[DFT-r2SCAN] SrLaMg2Ni in P4/mmm: unsigned quadrupole coupling constant (QCC) of La = 20.0 MHz, highest pure quadrupole resonance frequency of lanthanum = 4.28 MHz, Mg-site Vzz = -2.84 ×10²¹ V/m², EFG asymmetry (Mg) = 0.38, unsigned quadrupole coupling constant (QCC) of Mg = 13.7 MHz, highest pure quadrupole resonance frequency of magnesium = 3.99 MHz
[r²SCAN+U] trigonal UGaNaCl6 in P-31c: unsigned quadrupole coupling constant (QCC) of Ga = 0.538 MHz, highest pure quadrupole resonance frequency of gallium = 0.269 MHz, Cl-site Vzz = 4.35 ×10²¹ V/m², EFG asymmetry (Cl) = 0.76, unsigned quadrupole coupling constant (QCC) of Cl = 8.60 MHz, highest pure quadrupole resonance frequency of chlorine = 4.70 MHz
[DFT-r2SCAN] orthorhombic MnCrB2 in Amm2: unsigned quadrupole coupling constant (QCC) of Mn = 10.1 MHz, highest pure quadrupole resonance frequency of manganese = 2.68 MHz
[DFT-r2SCAN] orthorhombic GaSrGe in Imm2: unsigned quadrupole coupling constant (QCC) of Ge = 26.5 MHz, highest pure quadrupole resonance frequency of germanium = 4.41 MHz
[DFT-r2SCAN] NaCaYH6 in P-6: unsigned quadrupole coupling constant (QCC) of Ca = 0.076 MHz, highest pure quadrupole resonance frequency of calcium = 0.016 MHz, Y-site Vzz = -6.26 ×10²¹ V/m², EFG asymmetry (Y) = 0.00
[DFT-r2SCAN] Ca4ZnO5 in I4: unsigned quadrupole coupling constant (QCC) of Zn = 1.44 MHz, highest pure quadrupole resonance frequency of zinc = 0.432 MHz
[DFT-r2SCAN] monoclinic GaZnMg in C2/m: unsigned quadrupole coupling constant (QCC) of Zn = 11.0 MHz, highest pure quadrupole resonance frequency of zinc = 3.25 MHz, Ga-site Vzz = 5.60 ×10²¹ V/m², EFG asymmetry (Ga) = 0.20, unsigned quadrupole coupling constant (QCC) of Ga = 23.2 MHz, highest pure quadrupole resonance frequency of gallium = 11.7 MHz
[r²SCAN+rVV10] BaSr3Pd in Pc: unsigned quadrupole coupling constant (QCC) of Pd = 41.2 MHz, highest pure quadrupole resonance frequency of palladium = 12.1 MHz
[r²SCAN+U+rVV10] monoclinic MnZnRbCl5 in C2/c: unsigned quadrupole coupling constant (QCC) of Zn = 3.65 MHz, highest pure quadrupole resonance frequency of zinc = 1.02 MHz, Mn-site Vzz = -4.75 ×10²¹ V/m², EFG asymmetry (Mn) = 0.54, unsigned quadrupole coupling constant (QCC) of Mn = 37.9 MHz, highest pure quadrupole resonance frequency of manganese = 10.8 MHz
[r²SCAN+U] monoclinic PuInRb2Cl6 in P2_1/c: unsigned quadrupole coupling constant (QCC) of In = 22.9 MHz, highest pure quadrupole resonance frequency of indium = 3.65 MHz
[DFT-r2SCAN] triclinic Al2BaGeS6 in P1: unsigned quadrupole coupling constant (QCC) of Ge = 7.63 MHz, highest pure quadrupole resonance frequency of germanium = 1.25 MHz
[DFT-r2SCAN] rhombohedral GaTi6N in R-3: unsigned quadrupole coupling constant (QCC) of Ga = 13.0 MHz, highest pure quadrupole resonance frequency of gallium = 6.50 MHz, N-site Vzz = 0.51 ×10²¹ V/m², EFG asymmetry (N) = 0.00, unsigned quadrupole coupling constant (QCC) of N = 0.254 MHz, highest pure quadrupole resonance frequency of nitrogen = 0.190 MHz
[r²SCAN+rVV10] rhombohedral Bi3Sr8AsI4 in R-3m: unsigned quadrupole coupling constant (QCC) of As = 31.0 MHz, highest pure quadrupole resonance frequency of arsenic = 15.5 MHz
[DFT-r2SCAN] NaEuAg2In4 in Amm2: unsigned quadrupole coupling constant (QCC) of Eu = 155 MHz, highest pure quadrupole resonance frequency of europium = 46.4 MHz
[DFT-r2SCAN] La6PdGa2 in P-62m: unsigned quadrupole coupling constant (QCC) of Ga = 0.456 MHz, highest pure quadrupole resonance frequency of gallium = 0.228 MHz
[DFT-r2SCAN] ScIn2Al in P4/mmm: unsigned quadrupole coupling constant (QCC) of In = 190 MHz, highest pure quadrupole resonance frequency of indium = 31.5 MHz, Al-site Vzz = 2.06 ×10²¹ V/m², EFG asymmetry (Al) = 0.00, unsigned quadrupole coupling constant (QCC) of Al = 7.32 MHz, highest pure quadrupole resonance frequency of aluminum = 2.20 MHz
[DFT-r2SCAN] monoclinic UBeCsN3 in P2_1/m: unsigned quadrupole coupling constant (QCC) of Be = 0.825 MHz, highest pure quadrupole resonance frequency of beryllium = 0.419 MHz, U-site Vzz = 88.2 ×10²¹ V/m², EFG asymmetry (U) = 0.15
[DFT-r2SCAN] rhombohedral In2Mg15Ba2 in R-3m: unsigned quadrupole coupling constant (QCC) of In = 46.2 MHz, highest pure quadrupole resonance frequency of indium = 7.70 MHz
[DFT-r2SCAN] tetragonal RuK3O4F in I4/mcm: unsigned quadrupole coupling constant (QCC) of O = 5.69 MHz, highest pure quadrupole resonance frequency of oxygen = 1.70 MHz, F-site Vzz = 0.91 ×10²¹ V/m², EFG asymmetry (F) = 0.00
[DFT-r2SCAN] orthorhombic GaMn3V2 in Cmmm: unsigned quadrupole coupling constant (QCC) of Ga = 16.5 MHz, highest pure quadrupole resonance frequency of gallium = 8.35 MHz
[r²SCAN+U] Sr2TaVO6 in P21/c: unsigned quadrupole coupling constant (QCC) of Ta = 911 MHz, highest pure quadrupole resonance frequency of tantalum = 187 MHz, V-site Vzz = -9.09 ×10²¹ V/m², EFG asymmetry (V) = 0.15, unsigned quadrupole coupling constant (QCC) of V = 11.4 MHz, highest pure quadrupole resonance frequency of vanadium = 2.44 MHz
[DFT-r2SCAN] orthorhombic AlNaH3 in Imm2: unsigned quadrupole coupling constant (QCC) of Al = 6.24 MHz, highest pure quadrupole resonance frequency of aluminum = 1.73 MHz
[DFT-r2SCAN] rhombohedral IrNi6Ca3B2 in R-3m: unsigned quadrupole coupling constant (QCC) of B = 0.419 MHz, highest pure quadrupole resonance frequency of boron = 0.210 MHz
[DFT-r2SCAN] rhombohedral SnIn3Na3O8 in R-3m: unsigned quadrupole coupling constant (QCC) of In = 133 MHz, highest pure quadrupole resonance frequency of indium = 22.2 MHz, Sn-site Vzz = 5.45 ×10²¹ V/m², EFG asymmetry (Sn) = 0.00